crystal, system, method, surface-normal KE of SiF at 107.8 fs [eV], surface-normal KE of SiF at 136.3 fs [eV], surface-normal KE of SiF at 170.8 fs [eV]
"Si0.5Ge0.5(100)-(2×1) with one H on each dimer atom, then H replaced by F at 1.6 per nm²", "recoil ejection of SiF from the surface, 7.872 eV recoil along the outward surface normal applied to SiF as a unit, 1 Si-Si and 2 Si-Ge surface bonds, Si 1.55 Å beneath the topmost atom, 1.22 nm² supercell, T = 0 K, single MD trajectory", r2SCAN molecular dynamics, 0.89, 0.62, 0.44